Relaxed structures from a DFT study of Si on Al's site at the perfect basal screw dislocation in AlN (P63mc)

They can include metastable forms and reference structures, such as a clean host or a free molecule. Learned potentials proposed many of the starting structures, and made any amorphous part.

The defect in the dipole's cell (Al287N288Si, charge +1), relaxed in r2SCAN:
576
Lattice="16.2484 -14.9327 1.5532 16.1962 14.9327 -1.5536 0 0 12.4276" pbc="T T T"
N 22.729 7.164 -0.654
Al 10.133 7.767 -0.601
Al 20.935 7.768 -0.478
N 20.939 9.664 -0.457
Al 11.936 10.243 -0.453
N 20.93 4.7 -0.365
Al 11.944 5.285 -0.385
N 11.929 7.183 -0.439
N 17.331 7.18 -0.366
Al 15.536 7.768 -0.36
N 15.538 9.663 -0.363
Al 17.331 10.255 -0.357
N 15.542 4.688 -0.278
Al 17.331 5.286 -0.288
N 17.327 12.151 -0.289
Al 15.535 12.739 -0.266
N 11.928 2.193 -0.161
Al 20.895 2.81 -0.201
N 17.317 2.193 -0.112
Al 15.527 2.791 -0.127
N 15.561 -0.297 0.12
Al 17.344 0.296 0.096
N 20.934 -0.305 0.189
Al 11.957 0.292 0.161
Al 22.679 0.34 0.233
N 3.773 2.204 0.181
Al 29.063 2.795 0.173
N 17.351 -2.783 0.29
Al 15.555 -2.195 0.267
N 25.391 2.185 0.299
N 11.961 -2.797 0.359
Al 20.945 -2.204 0.388
N 10.199 -0.305 0.353
Al 10.175 -2.19 0.504
Al 7.443 2.793 0.517
N 10.16 -5.271 0.625
Al 22.754 -4.674 0.619
N 22.739 -2.764 0.578
N 7.44 4.69 0.58
Al 25.447 5.279 0.606
N 26.384 -5.261 0.925
Al 6.535 -4.669 0.933
N 9.215 7.179 0.937
Al 23.643 7.767 0.875
N 6.523 -2.771 0.961
Al 26.399 -2.192 1.047
N 23.664 4.684 0.983
Al 9.226 5.276 0.952
Al 23.66 2.793 1.066
N 20.025 7.185 1.094
Al 12.84 7.766 1.122
N 12.842 9.66 1.107
Al 20.028 10.255 1.114
N 28.181 -2.795 1.193
Al 4.732 -2.195 1.172
N 26.425 -0.303 1.197
N 9.178 2.192 1.236
N 12.85 4.69 1.195
Al 20.021 5.295 1.188
N 14.635 7.178 1.194
Al 18.23 7.773 1.18
N 18.233 9.666 1.188
Al 14.637 10.249 1.191
Al 6.481 0.329 1.304
N 18.233 4.694 1.273
Al 14.641 5.282 1.26
N 14.634 12.145 1.271
Al 18.228 12.741 1.273
N 4.719 -0.298 1.372
N 31.78 -0.296 1.432
Al 28.19 0.289 1.392
N 14.628 2.196 1.443
N 19.993 2.197 1.387
Al 12.839 2.795 1.379
Al 18.21 2.797 1.419
Al 1.122 0.302 1.458
N 14.65 -12.737 1.665
Al 18.241 -12.133 1.695
N 12.874 -0.301 1.73
N 18.246 -0.298 1.678
Al 14.651 0.295 1.656
Al 20.02 0.308 1.694
N 28.147 2.189 1.71
N 18.255 -10.234 1.838
Al 14.664 -9.65 1.849
N 14.658 -2.787 1.837
Al 18.247 -2.197 1.838
Al 4.682 2.81 1.777
N 12.87 -10.246 1.912
Al 20.047 -9.639 1.926
N 14.654 -7.755 1.914
Al 18.251 -7.163 1.93
N 18.254 -5.266 1.921
Al 14.656 -4.682 1.917
N 20.041 -2.785 1.938
Al 12.865 -2.196 1.885
N 23.725 -0.289 1.907
Al 9.222 0.278 1.899
N 6.436 2.182 1.937
Al 26.38 2.801 1.874
N 20.047 -7.743 2.015
Al 12.861 -7.165 1.986
N 12.863 -5.274 2
Al 20.048 -4.684 1.995
N 9.237 -2.776 2.103
Al 23.677 -2.193 2.143
N 26.378 4.681 2.108
Al 6.505 5.274 2.122
N 9.24 -7.76 2.171
Al 23.669 -7.167 2.232
N 23.675 -5.258 2.196
Al 9.247 -4.675 2.195
N 7.453 -5.266 2.461
Al 25.471 -4.678 2.465
Al 7.455 -2.184 2.503
Al 22.727 5.278 2.545
N 22.727 7.172 2.456
Al 10.134 7.764 2.506
N 25.457 -2.772 2.553
N 10.158 4.689 2.553
Al 20.933 7.772 2.631
N 3.823 -2.782 2.725
N 7.501 -0.29 2.711
N 22.655 2.172 2.738
N 20.933 4.702 2.741
Al 11.945 5.285 2.722
N 11.931 7.182 2.668
N 17.331 7.18 2.742
Al 15.535 7.768 2.748
N 15.537 9.663 2.745
N 20.938 9.667 2.651
Al 11.938 10.241 2.653
Al 29.093 -2.2 2.775
Al 25.455 0.274 2.754
Al 10.153 2.801 2.778
N 15.541 4.689 2.83
Al 17.33 5.286 2.819
Al 17.331 10.256 2.75
N 17.325 12.151 2.819
Al 15.533 12.739 2.842
N 29.098 -0.303 2.928
N 11.929 2.194 2.946
Al 20.899 2.809 2.895
N 2.025 -0.293 2.986
Al 3.807 0.313 2.975
Al 30.878 0.295 3.003
N 17.318 2.196 2.996
Al 15.528 2.792 2.98
N 17.342 -12.732 3.224
Al 15.555 -12.14 3.236
N 15.556 -0.297 3.229
Al 17.337 0.299 3.205
N 20.945 -0.304 3.289
Al 11.958 0.292 3.268
Al 22.701 0.322 3.328
N 3.773 2.204 3.288
Al 29.064 2.794 3.279
N 15.562 -10.243 3.387
Al 17.354 -9.646 3.399
N 17.349 -2.783 3.399
Al 15.554 -2.194 3.375
N 25.398 2.183 3.412
N 20.956 -10.223 3.48
Al 11.97 -9.647 3.494
N 11.952 -7.754 3.547
N 17.35 -7.75 3.475
Al 15.555 -7.164 3.468
N 15.557 -5.27 3.471
Al 17.35 -4.68 3.466
N 11.962 -2.796 3.467
Al 20.952 -2.204 3.489
N 10.2 -0.305 3.46
Al 20.958 -7.165 3.585
N 20.964 -5.264 3.564
Al 11.958 -4.687 3.561
Al 10.175 -2.19 3.611
Al 7.442 2.793 3.623
Al 10.157 -7.164 3.708
N 10.161 -5.269 3.733
Al 22.756 -4.673 3.726
N 22.747 -2.767 3.692
N 7.44 4.691 3.686
Al 25.449 5.278 3.71
N 22.753 -7.756 3.76
N 26.386 -5.267 4.033
Al 6.535 -4.669 4.04
N 9.215 7.178 4.044
Al 23.643 7.769 3.983
N 6.523 -2.771 4.068
Al 23.671 2.791 4.14
N 23.663 4.68 4.088
Al 9.226 5.275 4.059
Al 26.404 -2.2 4.151
N 20.026 7.185 4.203
Al 12.84 7.766 4.229
N 12.841 9.659 4.215
Al 20.028 10.256 4.222
N 28.186 -2.798 4.3
Al 4.732 -2.196 4.279
N 26.427 -0.311 4.297
N 9.178 2.192 4.343
N 12.851 4.69 4.303
Al 20.023 5.295 4.294
N 14.635 7.178 4.302
Al 18.23 7.773 4.287
N 18.233 9.666 4.295
Al 14.636 10.249 4.299
Al 6.481 0.329 4.411
N 18.235 4.694 4.381
Al 14.642 5.282 4.368
N 14.632 12.146 4.379
Al 18.227 12.741 4.38
N 4.719 -0.299 4.48
N 31.776 -0.296 4.542
Al 28.189 0.287 4.494
N 20 2.198 4.493
Al 12.84 2.795 4.486
Al 18.215 2.798 4.524
Al 1.119 0.302 4.566
N 14.629 2.196 4.552
N 14.651 -12.737 4.772
Al 18.241 -12.133 4.802
N 12.874 -0.3 4.838
N 18.249 -0.297 4.785
Al 14.652 0.296 4.766
Al 20.024 0.308 4.788
N 28.15 2.188 4.817
N 18.255 -10.233 4.945
N 14.659 -2.787 4.945
Al 18.25 -2.197 4.943
Al 4.682 2.81 4.884
N 12.872 -10.246 5.019
Al 14.665 -9.65 4.957
Al 20.047 -9.638 5.033
N 14.655 -7.755 5.022
Al 18.251 -7.162 5.036
N 18.255 -5.265 5.028
Al 14.656 -4.682 5.024
N 20.045 -2.784 5.044
Al 12.865 -2.196 4.992
Al 9.222 0.278 5.006
N 6.436 2.182 5.044
Al 26.385 2.803 4.974
N 20.047 -7.742 5.122
Al 12.861 -7.165 5.093
N 12.863 -5.274 5.108
Al 20.049 -4.684 5.099
N 23.733 -0.297 5.06
N 9.237 -2.776 5.21
N 26.378 4.682 5.215
Al 6.505 5.273 5.228
N 9.24 -7.76 5.278
Al 23.67 -7.168 5.338
N 23.676 -5.26 5.304
Al 9.247 -4.674 5.302
Al 23.683 -2.198 5.258
N 7.453 -5.265 5.569
Al 25.473 -4.683 5.571
Al 7.455 -2.184 5.61
N 22.729 7.167 5.564
Al 10.135 7.763 5.613
N 25.461 -2.778 5.661
N 10.158 4.688 5.66
Al 22.728 5.273 5.65
Al 20.934 7.769 5.739
N 3.822 -2.782 5.833
N 7.501 -0.29 5.818
Al 25.461 0.273 5.843
N 20.935 4.701 5.849
Al 11.945 5.284 5.829
N 11.931 7.181 5.775
N 17.332 7.18 5.85
N 20.939 9.665 5.758
Al 11.936 10.242 5.761
Al 29.089 -2.201 5.883
N 22.655 2.172 5.854
Al 10.153 2.801 5.885
N 15.544 4.689 5.937
Al 17.333 5.286 5.927
Al 15.536 7.768 5.855
N 15.536 9.663 5.852
Al 17.331 10.255 5.858
N 17.325 12.151 5.926
Al 15.532 12.739 5.949
N 29.085 -0.304 6.04
Al 20.9 2.812 6.002
N 2.024 -0.293 6.094
Al 3.806 0.313 6.081
Al 30.871 0.294 6.113
N 11.929 2.194 6.053
N 17.324 2.196 6.105
Al 15.531 2.792 6.088
N 17.341 -12.733 6.332
Al 15.554 -12.141 6.344
N 15.563 -0.296 6.339
Al 17.344 0.299 6.313
N 20.942 -0.308 6.395
Al 11.958 0.292 6.375
Al 22.681 0.331 6.424
N 3.773 2.204 6.395
Al 29.062 2.791 6.387
N 15.562 -10.243 6.495
Al 17.354 -9.646 6.506
N 17.353 -2.781 6.507
Al 15.556 -2.194 6.482
N 25.41 2.181 6.516
N 20.956 -10.223 6.586
Al 11.971 -9.647 6.601
N 17.351 -7.75 6.582
Al 15.556 -7.164 6.576
N 15.558 -5.269 6.578
Al 17.351 -4.679 6.572
N 11.961 -2.796 6.574
Al 20.954 -2.209 6.594
N 10.199 -0.305 6.568
N 11.952 -7.754 6.655
Al 20.958 -7.164 6.692
N 20.964 -5.26 6.672
Al 11.958 -4.687 6.668
Al 10.175 -2.19 6.718
Al 7.442 2.794 6.73
Al 10.157 -7.165 6.815
N 10.161 -5.27 6.84
Al 22.758 -4.678 6.833
N 22.752 -2.767 6.807
N 7.44 4.692 6.793
Al 25.454 5.277 6.818
N 22.752 -7.756 6.866
N 26.386 -5.268 7.142
Al 6.535 -4.668 7.147
Al 23.644 7.769 7.09
N 6.523 -2.771 7.175
Al 23.715 2.789 7.213
N 23.665 4.667 7.199
Al 9.227 5.275 7.167
N 9.216 7.177 7.152
Al 26.396 -2.201 7.26
N 20.028 7.179 7.312
Al 12.84 7.766 7.336
N 12.84 9.661 7.323
Al 20.028 10.256 7.328
N 28.18 -2.795 7.409
Al 4.732 -2.195 7.386
N 26.386 -0.309 7.421
N 9.178 2.192 7.45
N 12.85 4.69 7.41
Al 20.028 5.288 7.404
N 14.635 7.178 7.409
Al 18.232 7.771 7.394
N 18.234 9.665 7.402
Al 14.635 10.249 7.406
Al 6.481 0.329 7.517
N 18.24 4.692 7.489
Al 14.641 5.282 7.474
N 14.63 12.146 7.487
Al 18.228 12.741 7.487
N 4.719 -0.298 7.586
N 31.775 -0.296 7.648
Al 28.168 0.284 7.606
N 20.01 2.194 7.606
Al 12.84 2.795 7.593
Al 18.217 2.797 7.634
Al 1.118 0.302 7.672
N 14.629 2.196 7.657
N 14.649 -12.739 7.879
Al 18.241 -12.133 7.909
N 12.874 -0.3 7.945
N 18.266 -0.296 7.9
Al 14.651 0.296 7.872
Al 20.033 0.313 7.888
N 28.146 2.184 7.926
Al 4.682 2.81 7.991
N 12.871 -10.248 8.128
N 18.255 -10.234 8.052
Al 14.664 -9.651 8.064
Al 20.046 -9.639 8.139
N 14.655 -7.756 8.128
Al 18.251 -7.162 8.143
N 18.256 -5.263 8.134
Al 14.656 -4.682 8.131
N 14.658 -2.787 8.051
Al 12.864 -2.196 8.099
Al 18.25 -2.198 8.053
Al 9.222 0.278 8.113
Al 26.384 2.8 8.094
N 20.047 -7.744 8.227
Al 12.861 -7.165 8.201
N 12.863 -5.274 8.214
Al 20.05 -4.683 8.209
N 20.05 -2.773 8.157
N 6.436 2.182 8.15
N 9.237 -2.776 8.317
N 23.668 -0.298 8.258
N 26.378 4.679 8.323
Al 6.505 5.273 8.336
N 9.239 -7.763 8.385
Al 23.67 -7.173 8.444
N 23.678 -5.266 8.41
Al 9.247 -4.675 8.409
Al 23.674 -2.229 8.383
N 7.453 -5.265 8.676
Al 25.473 -4.686 8.68
Al 7.455 -2.183 8.717
N 22.729 7.164 8.669
Al 10.133 7.765 8.723
N 25.455 -2.778 8.771
N 10.158 4.688 8.767
Al 22.731 5.272 8.761
Al 20.935 7.772 8.844
N 3.822 -2.782 8.94
N 7.501 -0.289 8.925
Al 11.945 5.285 8.936
N 11.93 7.183 8.882
N 20.94 9.666 8.864
Al 11.935 10.242 8.869
Al 29.088 -2.201 8.991
Al 25.451 0.283 8.999
Al 10.153 2.801 8.992
N 15.543 4.689 9.043
N 20.947 4.675 8.958
Al 17.332 5.286 9.033
N 17.331 7.179 8.956
Al 15.536 7.768 8.961
N 15.537 9.663 8.959
Al 17.331 10.255 8.964
N 17.326 12.151 9.032
N 29.082 -0.304 9.145
N 22.627 2.038 9.061
Al 20.889 2.787 9.138
Al 15.534 12.739 9.055
N 2.024 -0.293 9.2
Al 3.807 0.313 9.188
Al 30.869 0.293 9.218
N 11.929 2.194 9.16
N 17.32 2.196 9.208
Al 15.528 2.792 9.193
N 17.34 -12.733 9.439
N 15.562 -0.296 9.443
Al 17.343 0.3 9.42
Al 15.554 -12.141 9.45
N 21.039 -0.291 9.521
Al 11.957 0.292 9.482
N 3.773 2.204 9.502
Al 29.062 2.792 9.494
N 15.561 -10.244 9.602
Al 17.353 -9.646 9.613
N 17.35 -2.784 9.611
Al 15.555 -2.195 9.588
Si 22.699 0.307 9.552
N 25.39 2.184 9.626
N 20.956 -10.223 9.693
Al 11.971 -9.648 9.708
N 17.351 -7.75 9.688
Al 15.555 -7.165 9.682
N 15.558 -5.27 9.685
Al 17.35 -4.681 9.679
N 11.961 -2.797 9.68
Al 20.964 -2.233 9.711
N 10.199 -0.305 9.674
N 11.951 -7.755 9.761
Al 20.955 -7.17 9.799
N 20.959 -5.268 9.779
Al 11.957 -4.688 9.775
Al 10.175 -2.19 9.825
Al 7.442 2.793 9.837
Al 10.156 -7.168 9.924
N 10.16 -5.272 9.947
Al 22.755 -4.702 9.943
N 22.74 -2.804 9.909
N 7.44 4.691 9.9
Al 25.443 5.269 9.924
N 22.752 -7.755 9.974
Al 23.643 7.768 10.197
N 26.383 -5.264 10.252
Al 6.536 -4.667 10.253
N 6.523 -2.77 10.282
N 23.655 4.652 10.296
Al 9.226 5.275 10.273
N 9.216 7.176 10.259
Al 26.396 -2.197 10.37
Al 23.667 2.761 10.42
N 20.028 7.179 10.412
Al 12.84 7.766 10.443
N 12.842 9.66 10.429
Al 20.028 10.256 10.435
N 28.178 -2.795 10.518
Al 4.732 -2.195 10.493
N 26.404 -0.307 10.539
N 12.85 4.691 10.517
Al 20.025 5.289 10.508
N 14.635 7.178 10.515
Al 18.231 7.771 10.5
N 18.234 9.665 10.509
Al 14.637 10.249 10.513
Al 6.481 0.329 10.624
N 9.178 2.192 10.557
N 18.236 4.692 10.594
Al 14.641 5.282 10.581
N 14.633 12.145 10.592
Al 18.228 12.741 10.593
N 4.719 -0.298 10.693
Al 28.181 0.287 10.717
N 19.989 2.187 10.716
Al 12.839 2.795 10.699
Al 18.208 2.796 10.742
N 31.777 -0.296 10.752
Al 1.119 0.302 10.778
N 14.628 2.196 10.763
N 14.649 -12.739 10.986
Al 18.241 -12.133 11.016
N 18.265 -0.301 10.99
Al 14.651 0.296 10.977
Al 20.036 0.309 11.029
N 28.145 2.188 11.032
N 12.874 -0.301 11.051
N 23.614 -0.255 11.144
Al 4.682 2.81 11.098
N 12.871 -10.248 11.234
N 18.254 -10.234 11.159
Al 14.664 -9.651 11.171
Al 20.046 -9.64 11.247
N 14.654 -7.756 11.235
N 18.254 -5.265 11.242
Al 14.656 -4.683 11.237
N 14.658 -2.788 11.157
Al 12.864 -2.197 11.206
Al 18.249 -2.201 11.156
Al 9.222 0.278 11.22
Al 26.381 2.807 11.193
N 20.046 -7.745 11.336
Al 12.861 -7.165 11.307
Al 18.25 -7.163 11.251
N 12.863 -5.275 11.321
Al 20.048 -4.687 11.316
N 20.045 -2.782 11.256
N 6.436 2.182 11.257
N 9.237 -2.776 11.424
N 26.375 4.683 11.43
Al 6.505 5.273 11.444
N 9.236 -7.767 11.492
N 23.675 -5.266 11.522
Al 9.247 -4.675 11.516
Al 23.652 -2.199 11.453
Al 23.67 -7.173 11.555
N 7.453 -5.266 11.781
Al 25.465 -4.674 11.787
Al 7.455 -2.184 11.824
N 25.436 -2.755 11.874
N 10.158 4.688 11.874
Al 22.726 5.267 11.866
N 3.823 -2.782 12.046
N 7.501 -0.289 12.032
Al 29.092 -2.2 12.098
Al 25.462 0.3 12.095
N 22.651 2.183 12.085
Al 10.153 2.801 12.099
N 29.095 -0.303 12.25
N 2.025 -0.293 12.306
Al 3.807 0.313 12.295
Al 30.877 0.295 12.324
N 17.341 -12.733 12.545
Al 15.554 -12.14 12.557
N 15.561 -10.243 12.708
Al 17.353 -9.646 12.72
N 20.956 -10.224 12.8
Al 11.969 -9.646 12.814
N 17.35 -7.75 12.795
Al 15.555 -7.165 12.789
N 15.557 -5.27 12.791
Al 17.35 -4.681 12.787
N 11.951 -7.754 12.867
Al 20.957 -7.166 12.907
N 20.962 -5.264 12.885
Al 11.957 -4.688 12.882
Al 10.156 -7.167 13.028
N 22.752 -7.758 13.082
